Simulation summary

Calculations on 1T-GeSe2 (P-3m1) (on the lattice of SnSe2) with PBE yield a mean carrier speed at the Fermi energy of 3.325 10⁵ m/s.
Calculations on NbMo (Pm-3m) with AM05 (remark: doubtful) yield a mean carrier speed at the Fermi energy of 8.546 10⁵ m/s.
With r²SCAN, we obtain for europium sulfide (EuS) (Fm-3m) a mean carrier speed at the Fermi energy of 1.688 10⁵ m/s and a highest spin moment of any atom of 6.501 μ_B.
Calculations on CoFe (R-3m) with PBEsol yield a mean carrier speed at the Fermi energy of 2.888 10⁵ m/s, a highest spin moment of any atom of 2.519 μ_B and an energy difference ΔE with respect to the Amm2 phase of 69.48 meV per atom. As measured, Fe0.5Co0.5 (B2, Pm-3m) has an ordered moment of 3 μB (for Fe, ordered alloy, approximate value, polarised neutron diffraction).
With LDA, we obtain for CaIn (Pm-3m) a mean carrier speed at the Fermi energy of 8.569 10⁵ m/s, an isotropic shear modulus μ (Hill approximation) of 24.74 GPa, an E_Hill of 62.38 GPa, an elastic tensor component C11 of 57.00 GPa, an elastic tensor component C12 of 36.74 GPa and an elastic tensor component C44 of 44.27 GPa.
Calculations on platinum monobismuthide (PtBi) (Pm-3m) with LDA (remark: doubtful) yield a mean carrier speed at the Fermi energy of 9.755 10⁵ m/s.
With PBEsol, we obtain for InSn3 (Fm-3m) (+0.8% uniaxial strain along [111]) (remark: doubtful) a mean carrier speed at the Fermi energy of 10.59 10⁵ m/s.
With PBE, we obtain for CoFe3 (P4/mmm) (remark: doubtful) a mean carrier speed at the Fermi energy of 3.751 10⁵ m/s and a DOS spin polarization near EF of -20.39 %.
Calculations on TiAl (Cmmm) (on the lattice of MoAl) with WC (remark: doubtful) yield a mean carrier speed at the Fermi energy of 3.484 10⁵ m/s.
Calculations on SiSn (Fm-3m) with revTPSS (remark: doubtful) yield a mean carrier speed at the Fermi energy of 12.90 10⁵ m/s.
With r²SCAN+D3(BJ), we obtain for La3Mg (Pm-3m) a mean carrier speed at the Fermi energy of 3.947 10⁵ m/s.
Calculations on Ge3C (R3m) with LDA (remark: doubtful) yield a mean carrier speed at the Fermi energy of 4.650 10⁵ m/s.
Calculations on MnPt2Co (P3m1) with PBEsol (remark: not the ground state) yield a mean carrier speed at the Fermi energy of 2.671 10⁵ m/s and a highest spin moment of any atom of 3.228 μ_B.
Calculations on CsCl-type IrAl with rev-vdW-DF2 yield a mean carrier speed at the Fermi energy of 4.378 10⁵ m/s, an isotropic shear modulus μ (Hill approximation) of 92.61 GPa, an E_Hill of 246.0 GPa, an elastic tensor component C11 of 313.7 GPa, an elastic tensor component C12 of 201.2 GPa and an elastic tensor component C44 of 129.4 GPa.
Calculations on TaNbAsP (Imm2) with rSCAN (remark: doubtful) yield a mean carrier speed at the Fermi energy of 3.287 10⁵ m/s.
Calculations on HfAgGa2 (P4/mmm) (biaxial ε∥ = +3%, (001) plane) with PBEsol yield a mean carrier speed at the Fermi energy of 6.927 10⁵ m/s.
Calculations on Ag (Im-3m) with r²SCAN yield a mean carrier speed at the Fermi energy of 14.47 10⁵ m/s, an elastic tensor component C11 of 93.50 GPa, an elastic tensor component C12 of 102.6 GPa and an elastic tensor component C44 of 56.50 GPa.
With PBE, we obtain for NiGaZn2 (P4/mmm) (biaxial ε∥ = +1.5%, (001) plane) (remark: doubtful) a mean carrier speed at the Fermi energy of 7.088 10⁵ m/s and a strain energy of 1.387 meV per atom.
With SCAN, we obtain for Ag2PdSn (P3m1) a mean carrier speed at the Fermi energy of 7.147 10⁵ m/s.
With r²SCAN+rVV10, we obtain for B2 PdCu (Pm-3m) a mean carrier speed at the Fermi energy of 4.113 10⁵ m/s, an isotropic shear modulus μ (Hill approximation) of 54.12 GPa, an E_Hill of 147.7 GPa, an elastic tensor component C11 of 210.3 GPa, an elastic tensor component C12 of 168.1 GPa and an elastic tensor component C44 of 99.55 GPa.
Calculations on HfTiN2 (P-6m2) with LDA (remark: doubtful) yield a mean carrier speed at the Fermi energy of 4.355 10⁵ m/s.
With r²SCAN, we obtain for Ga2HgSn (Cm) (remark: doubtful) a mean carrier speed at the Fermi energy of 11.58 10⁵ m/s.
With AM05, we obtain for NiCuAl2 (R3m) (lattice parameters set to AgCuAl2 values) (remark: doubtful) a mean carrier speed at the Fermi energy of 4.847 10⁵ m/s.
Calculations on MgRuP2 (R3m) (lattice parameters set to CdRuP2 values) with PBE yield a mean carrier speed at the Fermi energy of 3.165 10⁵ m/s.